formula  case  method  remark  infrared intensity per cell for polarization perpendicular to the surface [km/mol]
α-cristobalite SiO$_2$(101) surface with 4.9 single silanol groups per nm²  band of the bend of OH bonded to Si (mixed with the rock of CH3 bonded to N; antisymmetric N-C stretch of CH3 bonded to N; the highest in wavenumber of 3 such; one mode per cell) at the reacting site after the step O-H* + HfCp(NMe2)3 → O-Hf(C5H5)(NMe2)2* + HNMe2, 1.6 nm² cell  rev-vdW-DF2  not checked against measurements; the product may have lower forms  72